Simulation summary

| crystal | case | method | shortest bond from adsorbate O to surface Hf [Å] | shortest bond from adsorbate Si to surface O [Å] | minimum H-bond length, surface O-H···O (H···acceptor distance) [Å] | largest change in Si-O bond length on adsorption [Å] | largest change in C-O bond length on adsorption [Å] |
|---|---|---|---|---|---|---|---|
| Si(OEt)4 adsorbed on hydroxylated monoclinic HfO2(001), with 7.6 bridging OH per nm² | coverage 0.95 per nm², intact | r2SCAN+rVV10 | 2.21 | 1.74 | 1.66 | 0.185 | -0.017 |